First-principles data

a dielectric-dependent hybrid+SOC predicts that the NaSbO₃/YAlₓGa₁₋ₓO₃ (x = 0.75) interface, strained to NaSbO₃ (001) (remark: this method failed a lab check: barrier for electrons) has a CBM of YAl₀.₇₅Ga₀.₂₅O₃ relative to NaSbO₃ of 4.532 eV.
r2SCAN+rVV10 predicts that trigonal CdAs₂O₆(101̄0)/tetragonal HfO₂(001) has an interfacial work of separation of 2.76 J m⁻², a shortest interfacial contact distance of 1.85 Å and a dipole potential step across the interface of 2.38 eV.
r2SCAN+rVV10 with HSE06 band edges predicts that cubic GaSb(110) deposited on spinel ZnRh₂O₄(110) has a VBM of GaSb relative to ZnRh₂O₄ of 1.42 eV and a CBM of GaSb relative to ZnRh₂O₄ of -0.90 eV.
r²SCAN predicts that the GdSi/Si(110) contact, with interfacial B has an interfacial energy σ of 0.93 J m⁻².
r2SCAN+rVV10 predicts that tetragonal SrMoO₄(001)/tetragonal SrO₂(001) has an interfacial work of separation of 0.47 J m⁻², a shortest interfacial contact distance of 2.50 Å and a dipole potential step across the interface of 0.39 eV.
r2SCAN with HSE06 band edges predicts that a film of crystalline Ru₃Hf on a-ZrO₂ (remark: a learned potential made the glass; doubtful) has a Φ_Bp of 3.904 eV.
r2SCAN+rVV10 predicts that fcc Ag(100)/hexagonal Ba₄Ta₂O₉(0001) (remark: this method failed a lab check: work of separation) has an interfacial work of separation of 0.28 J m⁻².
r2SCAN+rVV10 predicts that F-43m BN(100) on P21/m HfSe3(001) has an interfacial work of separation of 0.35 J m⁻², a shortest interfacial contact distance of 2.04 Å and a dipole potential step across the interface of -0.05 eV.
dielectric-dependent PBE0 predicts that a-NdScO₃/4H-SiC (remark: a learned potential made the glass; 4f levels left out) has a calculated band gap of the dielectric of 5.361 eV.
r²SCAN gives B in place of Ge or Si at the interface of C49-TiSi2(010) on Si0.5Ge0.5(001) (1.62×10¹⁴ per cm²) (remark: another sort of site lies lower; the reference site may not be converged; an idealized interface; this method failed its lab check) a ΔE_seg (Si₀.₅Ge₀.₅ bulk → interface) of -0.37 eV, a ΔE_seg from C49-TiSi₂ of 0.40 eV and a ΔE(Si₀.₅Ge₀.₅ → C49-TiSi₂) for the dopant, bulk to bulk of -0.77 eV.
dielectric-dependent PBE0 predicts that amorphous Sc0.8Y0.2O1.5 on Si (remark: a learned potential made the glass; this method failed its lab check) has a calculated band gap of the dielectric of 5.954 eV.
r2SCAN+rVV10 with HSE06 band edges predicts that Fdd2 PdF4(110) on P63/m Si3N4(11-20) has a VBM of PdF₄ relative to Si₃N₄ of 0.79 eV and a CBM of PdF₄ relative to Si₃N₄ of -2.05 eV.